DFT results

diffusion of the interstitial H along the coincidence interface of IrAl(110) with Ta-terminated WC-type TaN(0001), matched at 9:16 surface cells, rotated by 5.9°, TaN strained by -0.4% and -4.2% | r2SCAN meta-GGA (remark: this method missed its lab check; an idealized interface) | segregation energy from the same defect in bulk IrAl (negative if bound) -1.64 eV